Calculated properties

uncharged aqueous species [Ru(C$_{2}$H$_{3}$O$_{2}$)$_{2}$(OH)(H$_{2}$O)$_{3}$], octahedral, doublet, ligand bound by 2 carboxyl O; ligand, in any protonation state: acetate by B3LYP-D4/C-PCM with no outer waters => shortest Ru–O(carboxyl) bond length 2.028 Å, length of the longest ruthenium–carboxyl oxygen bond 2.066 Å, bond distance between ruthenium and the hydroxyl oxygen 1.934 Å, shortest Ru–OH2 bond length 2.103 Å, largest Ru–O$_{w}$ bond distance 2.127 Å